Computed values

[DFT-LDA] LuTi₂AlGa₃ (space group No. 42) (remark: doubtful: it includes the strain energy of another functional's geometry): energy of mixing from LuTi2Ga4 and LuTi2Al4 in the I4/mmm structure = -3.906 meV/atom